DFT (r2SCAN) predicts that Ba2O6ScTa [Pmm2, No. 25] (-1.5% uniaxial strain along [100]) (remark: doubtful) has a m_e* of 0.68 m₀.
DFT (PBE) gives a two-dimensional structure of S4Se2Sn3 (+1.5% biaxial strain in its plane) (remark: doubtful) a m_e* of 0.36 m₀.